Simulation summary

compound & space group & theory & electronic mean free path ℓ at room temperature from r²SCAN, with any spin–orbit coupling correction included [nm] & resistivity due to electron-phonon scattering at room temperature [μΩ cm] \\
\hline
Zn$_2$Zr$_4$O & C2/m & phonons alone in r²SCAN, at 300 K & 1.8 & 84.48 \\